Computed values

We ran r2SCAN on Ti3Pt4Sb4 in I-42m (at 300 K) and found that its heat-carrier mean free path (median) is 140 nm, its median vg of heat-carrying phonons is 2.2 km s⁻¹ and its median heat-carrier lifetime is 55 ps.
When AuGaO2 in R-3m is calculated with HSE06+SOC, the equilibrium electron-hole pair density of the undoped crystal at 600 K is 7.1e+15 cm⁻³ and the equilibrium electron-hole pair density of the undoped crystal at 900 K is 3.1e+17 cm⁻³.
We ran r2SCAN on Pd2YGe2 in No. 139 and found that its ρa(300 K) is 31 uOhm cm and its electrical resistivity along the c axis at 300 K is 12 uOhm cm.
We ran r2SCAN on cubic AlN in No. 216 and found that its fixed-lattice dE_CBM/dT at 300 K is -0.10 meV/K, its zero-point renormalization of the conduction band minimum at fixed lattice parameters is -116 meV and its conduction band edge shift at 300 K (fixed lattice) is -129 meV.
We ran r²SCAN+rVV10 on ZrCa2Se4 in No. 55 and found that its root-mean-square displacement of calcium atoms along a at 298 K is 0.106 Å, its r.m.s. amplitude of vibration of calcium parallel to the b axis at 298 K is 0.157 Å, its u_rms of Ca along c at 298 K is 0.093 Å, its root-mean-square displacement of zirconium atoms along a at 298 K is 0.136 Å, its r.m.s. amplitude of vibration of zirconium parallel to the b axis at 298 K is 0.099 Å and its u_rms of Zr along c at 298 K is 0.130 Å.
When V2SiO5 in No. 70 is calculated with PBEsol+U, the clamped-ion dielectric permittivity ε(∞) is 4.64, the ionic dielectric constant is 5.06, the refractive index is 2.15, the optical anisotropy Δn is 0.113, the reflectance in the transparent region below the gap is 0.134 and the electronic contribution to the polarizability is 11.7 Å³ per formula unit.
When holes in SrZrP2O8 in No. 2 is calculated with r²SCAN+SOC (remark: The holes are so heavy that they may hop rather than move in bands, which the calculation assumes), the maximum S²σ/τ at 300 K is 6.4 ×10¹⁰ W/(m K² s), the maximum S²σ/τ at 600 K is 12 ×10¹⁰ W/(m K² s) and the maximum S²σ/τ at 900 K is 14 ×10¹⁰ W/(m K² s).
When Ag2SrSiSeS3 in No. 1 is calculated with r2SCAN (remark: signs depend on the cell's orientation), the 62 component of the linear electro-optic tensor r is -1.26 pm/V, the 23 component of the linear electro-optic tensor r is 0.96 pm/V, the 31 component of the linear electro-optic tensor r is -0.94 pm/V, the 63 component of the linear electro-optic tensor r is -0.64 pm/V, the 33 component of the linear electro-optic tensor r is -0.52 pm/V and the 42 component of the linear electro-optic tensor r is -0.50 pm/V.
When Ga5CuS8 in No. 5 is calculated with r2SCAN, the clamped-ion dielectric permittivity ε(∞) is 6.15, the ionic dielectric constant is 3.16, the refractive index is 2.48, the optical anisotropy Δn is 0.014, the reflectance in the transparent region below the gap is 0.181 and the electronic contribution to the polarizability is 43.7 Å³ per formula unit.
We ran r²SCAN+SOC on holes in half-Heusler ScNiSb in F-43m (remark: The undoped crystal's own electrons and holes change the coefficient by 10 μV/K or more up to 10¹⁹ per cm³ at 600 K and up to 10²⁰ at 900 K, and the second set's often at heavier doping and lower temperature too. Those values hang on the gap, and on giving electrons and holes the same relaxation time. HSE06 gives these bands a gap of 0.35 eV) and found that its maximum S²σ/τ at 300 K is 11 ×10¹⁰ W/(m K² s), its maximum S²σ/τ at 600 K is 31 ×10¹⁰ W/(m K² s) and its maximum S²σ/τ at 900 K is 55 ×10¹⁰ W/(m K² s).
We ran r2SCAN on Zr2CN in No. 166 and found that its formation energy from the elements is -1.5 eV/atom.
When NaSr3PdO6 in R-3c is calculated with r2SCAN, the average on-site force constant of Na is 73 N/m, the average on-site force constant of Sr is 109 N/m, the average on-site force constant of Pd is 563 N/m and the average on-site force constant of O is 142 N/m.
We ran r²SCAN+U on Ni-diopside (NiCaSi2O6) (evaluated at temperature T = 300 K) and found that its frequency below which phonons contribute 50% of κL is 90 cm-1 and its frequency below which phonons contribute 90% of κL is 268 cm-1.
We ran r2SCAN on Y5Ge3 in No. 193 (evaluated at temperature T = 600 K) and found that its frequency below which phonons contribute 50% of κL is 65 cm-1 and its frequency below which phonons contribute 90% of κL is 139 cm-1.
When mcbirneyite (V2Cu3O8) (evaluated at temperature T = 300 K) is calculated with r2SCAN, the phonon frequency below which 50% of the heat is carried for a grain size of 100 nm is 97 cm-1 and the phonon frequency below which 90% of the heat is carried for a grain size of 100 nm is 260 cm-1.
We ran r2SCAN on Ga4BaO7 in No. 176 (remark: without LO-TO splitting) and found that its highest phonon wavenumber at q = 0 (without LO–TO splitting) is 819 cm-1.